MgCoO3 (R-3) was studied in r2SCAN+rVV10, where its net magnetization equals 0.20 Bohr magnetons per atom.
Within PET-OMat-S (machine-learned potential), ordered Hf0.5Zr0.5O2 (I-4m2) is found to have an elastic tensor component C44 of 33.41 GPa.
Within PBE+D3(BJ), SnTiS4 (Cm) (biaxially strained by -3% in the (100) plane) is found to have a density of states within about 0.4 eV of the Fermi energy of 0.181 states/eV per atom, an E(ε) − E(0) of 17.43 meV/atom and a ⟨σ_∥⟩ (tension positive) of -4.592 GPa.
A sheet of WSeTe was studied in PBE (remark: doubtful), where its CBM depth below vacuum equals 4.06 eV.
MoZr2HfC2N2 (Cm) (biaxially strained by +2.25% in the (001) plane) was studied in PBEsol, where its density of states within about 0.2 eV of the Fermi energy equals 0.510 states/eV per atom, its E(ε) − E(0) equals 13.41 meV/atom and its ⟨σ_∥⟩ (tension positive) equals 7.889 GPa.
TiZrS4 (P-3m1) (+2.4% biaxial strain in the (0001) plane) was studied in r2SCAN+D3(BJ), where its a equals 3.633 Å, its cell length c equals 22.73 Å, its calculated density equals 3.417 g/cm³, its mean distance to the closest neighbouring atom equals 2.513 Å, its minimum distance from Zr to its nearest neighbors equals 2.554 Å and its maximum first-shell Zr–neighbour separation r_max equals 2.555 Å.
MoFe2 (P6_3/mmc) (uniaxial strain ∥ [11-20]: -1%) was studied in PBE (remark: doubtful), where its density of states within about 0.4 eV of the Fermi energy equals 1.149 states/eV per atom, its spin polarization near the Fermi level equals 11.94 %, its highest spin magnetic moment among all atomic sites equals 1.301 Bohr magnetons, its E(ε) − E(0) equals 1.437 meV/atom and its σ (uniaxial, tension positive) equals -3.789 GPa.
AlY4N5 (R-3m) was studied in PBE, where its hole effective mass m_h* harmonically averaged over directions equals 0.406 mₑ.